Task: estimate the r2SCAN meta-GGA result for neutral $\mathrm{V_{Si}}$ in YAuSi (P6$_3$mc) (24-atom cell).
Answer: mean radial displacement of the defect's first coordination shell (positive outward) 0.010 Å and maximum atomic displacement in the host lattice 0.045 Å

Task: estimate the r2SCAN meta-GGA result for neutral $\mathrm{V_{Zr}}$ (site 1 of 3) in HfZr$_3$WC$_5$ (R3m) (30-atom cell).
Answer: mean radial displacement of the defect's first coordination shell (positive outward) 0.126 Å and maximum atomic displacement in the host lattice 0.136 Å

Q: What does DFT (PBEsol) give for neutral $\mathrm{V_{Sr}}$ (site 2 of 3) in Sr$_9$CaSi$_6$ (C2/m) (32-atom cell)?
A: The mean radial displacement of the defect's first coordination shell (positive outward) is 0.139 Å and the maximum atomic displacement in the host lattice is 1.015 Å.

Q: What does r2SCAN meta-GGA give for neutral $\mathrm{Rh_{Cu}}$ (next to 8 Cu, 2 Pd and 2 Rh) in RhPdCu$_6$ (P4/mmm) (32-atom cell)?
A: The mean radial displacement of the defect's first coordination shell (positive outward) is 0.023 Å and the maximum atomic displacement in the host lattice is 0.053 Å.

Task: estimate the r2SCAN meta-GGA result for a neutral Pd vacancy (site 2 of 4) in Pd9AuSn2 (P4/mmm) (24-atom cell).
Answer: mean radial displacement of the defect's first coordination shell (positive outward) -0.038 Å and maximum atomic displacement in the host lattice 0.118 Å

Q: What does r2SCAN meta-GGA give for neutral $\mathrm{V_{N}}$ (4-fold site) in Al$_3$NP$_2$ (P3m1) (36-atom cell)?
A: The mean radial displacement of the defect's first coordination shell (positive outward) is 0.085 Å and the maximum atomic displacement in the host lattice is 0.408 Å.

Task: estimate the r2SCAN meta-GGA result for a neutral Si vacancy (site 2 of 5) in Si5C (P-3m1) (36-atom cell).
Answer: mean radial displacement of the defect's first coordination shell (positive outward) -0.319 Å and maximum atomic displacement in the host lattice 0.337 Å

Task: estimate the r2SCAN meta-GGA result for neutral $\mathrm{V_{Se}}$ (site 2 of 2) in Pb$_6$S$_2$Se$_3$Te (P$\bar{1}$) (36-atom cell).
Answer: mean radial displacement of the defect's first coordination shell (positive outward) -0.149 Å and maximum atomic displacement in the host lattice 0.721 Å

Task: estimate the r2SCAN meta-GGA result for neutral $\mathrm{V_{Mn}}$ in Mn$_6$CN$_2$ (P$\bar{3}$1m) (27-atom cell).
Answer: mean radial displacement of the defect's first coordination shell (positive outward) 0.055 Å and maximum atomic displacement in the host lattice 0.099 Å

Q: What does r2SCAN meta-GGA give for neutral $\mathrm{Mg_{Rh}}$ (site 1 of 2) in MgRh$_2$Ni (I$\bar{4}$m2) (32-atom cell)?
A: The mean radial displacement of the defect's first coordination shell (positive outward) is 0.048 Å and the maximum atomic displacement in the host lattice is 0.070 Å.

Q: What does r2SCAN meta-GGA give for neutral $\mathrm{V_{Ru}}$ in Ta$_3$NbW$_2$Ru$_2$ (Pmm2) (32-atom cell)?
A: The mean radial displacement of the defect's first coordination shell (positive outward) is -0.048 Å and the maximum atomic displacement in the host lattice is 0.052 Å.

Task: estimate the r2SCAN meta-GGA result for neutral $\mathrm{V_{Se}}$ (next to 3 Cd and 1 Zn) in MgCdZnSe$_3$ (P3m1) (48-atom cell).
Answer: mean radial displacement of the defect's first coordination shell (positive outward) -0.321 Å and maximum atomic displacement in the host lattice 0.557 Å

Task: estimate the r2SCAN meta-GGA result for neutral $\mathrm{Sc_{Pd}}$ (site 3 of 5) in ScVPd$_{14}$ (P4/mmm) (32-atom cell).
Answer: mean radial displacement of the defect's first coordination shell (positive outward) -0.002 Å and maximum atomic displacement in the host lattice 0.022 Å

Q: What does r2SCAN meta-GGA give for neutral $\mathrm{V_{Pd}}$ in SrPdZnGa (R3m) (32-atom cell)?
A: The mean radial displacement of the defect's first coordination shell (positive outward) is -0.035 Å and the maximum atomic displacement in the host lattice is 0.199 Å.

Task: estimate the r2SCAN meta-GGA result for neutral $\mathrm{V_{Co}}$ in MnCoZn$_2$ (P4mm) (32-atom cell).
Answer: mean radial displacement of the defect's first coordination shell (positive outward) -0.010 Å and maximum atomic displacement in the host lattice 0.197 Å

Q: What does r2SCAN meta-GGA give for neutral $\mathrm{V_{W}}$ (site 1 of 2) in Nb$_5$W$_3$ (P4/mmm) (32-atom cell)?
A: The mean radial displacement of the defect's first coordination shell (positive outward) is -0.028 Å and the maximum atomic displacement in the host lattice is 0.033 Å.